Calculated properties

HSE06 run on 4H-SiC (P6₃mc), pair made of a B atom occupying a Si lattice site and an interstitial H atom, 4H polytype, charge -1, spin 1/2, on the hexagonal site of Si, about C3v symmetry, nucleus: Si with 4 C at 1.88 to 1.91 Å, 3.09 Å from the atom with the most spin, mean of 6 alike finished: Voronoi spin population of the atom = 0.019 electrons, l = 0 projected spin population in the atom's PAW sphere = 0.001 electrons, spin-up minus spin-down p occupation in the atom's PAW sphere = 0.004 electrons, Nd↑ − Nd↓ in the atom's PAW sphere = 0.002 electrons
r2SCAN run on periclase (MgO), Nb atom occupying a Mg lattice site, in its lowest form at each charge (remark: not checked against measurements) finished: triple donor level (2+/3+) above Ev = 2.00 eV, pressure dependence of the (+3/+2) level above EV, d(ET − EV)/dP = -23 meV/GPa, pressure derivative of the (+3/+2) level depth below the conduction-band minimum = 84 meV/GPa
r2SCAN run on single hydrogen atom at an oxygen vacancy site in amorphous In-Sn-Zn oxide, cation ratio In:Sn:Zn = 3:1:2, charge -1, with H bonded to In at 1.93 Å, In at 2.01 Å, and 2.76 Å from the nearest O (remark: a learned potential made the glass; this method's wavenumbers just missed their lab check) finished: ω_max of H (harmonic) = 1295 cm-1, Bader charge of the hydrogen atom = -0.49 e
ωB97M-V//r2SCAN+rVV10 run on SiMe2Cl2 adsorbed on Si(100)-(2×1), with one OH and one H on each dimer, and every OH on the same side of the row, coverage 0.85 per nm², intact (remark: not checked against measurements) finished: E_ads (negative for stable adsorption) = -0.48 eV
ωB97M-V//ωB97X-D3(BJ) run on vapor-phase ligand metathesis of MoF₅ with Al(CH₃)₂Cl giving MoClF₄ and Al(CH₃)₂F (remark: not checked against measurements) finished: molar reaction enthalpy ΔrH at T = 298 K = -23.2 kJ mol⁻¹, Gibbs free energy of the products relative to the reactants at 100 °C and 1 bar = -21.9 kJ mol⁻¹, Gibbs free energy of the products relative to the reactants at 200 °C and 1 bar = -21.9 kJ mol⁻¹, Gibbs free energy of the products relative to the reactants at 300 °C and 1 bar = -22.0 kJ mol⁻¹, Gibbs free energy of the products relative to the reactants at 400 °C and 1 bar = -22.1 kJ mol⁻¹
harmonic transition-state theory on rev-vdW-DF2 run on CHC(CH)CH* → CHCCH* + CH* on the Si-terminated (10-11) surface of hexagonal MoSi₂ (remark: this method missed its lab check on barriers; the surface itself rearranges) finished: decadic logarithm of the forward rate coefficient in s⁻¹ at 200 °C = -0.3, decadic logarithm of the forward rate coefficient in s⁻¹ at 300 °C = 2.2, decadic logarithm of the forward rate coefficient in s⁻¹ at 400 °C = 3.9, log10(k_rev/s⁻¹) at 300 °C, per site at unit coverages = 1.5
r2SCAN+rVV10 run on w-Al₀.₆₇Sc₀.₃₃N(0001) parallel-plate capacitor (TiN(001) plates, shorted, V = 0), 8 cation planes thick, ordered alloy with zigzag chains of the rarer cation, rock-salt TiN strained to fit the film, abrupt single-domain model, planes counted from the interface that the polarization points away from (remark: not checked against measurements; the electrode is strained by up to 5.6%) finished: electronic density of states D(EF) in cation layer 1 = 0.0074 per eV per cation, electronic density of states D(EF) in cation layer 2 = 0.00056 per eV per cation, electronic density of states D(EF) in cation layer 3 = 8.2e-05 per eV per cation, electronic density of states D(EF) in cation layer 4 = 7.3e-05 per eV per cation, electronic density of states D(EF) in cation layer 5 = 0.00039 per eV per cation, electronic density of states D(EF) in cation layer 6 = 0.0021 per eV per cation
RPBE//rev-vdW-DF2 run on the reaction Ti(NH2)F2* → TiF2* + NH2* on N/Ti-terminated TiN(100) finished: reaction barrier measured from the adsorbed reactant = 1.34 eV